First-principles data

1. cubic Ir in Fm-3m, random substitution of iridium by argon, concentration of 2.9 per 100 host sites: r²SCAN on PBEsol geometries rough proportion of the projected density of states (PDOS) at the Fermi energy due to iridium 99 %, rough proportion of the projected density of states (PDOS) at the Fermi energy due to argon 1 %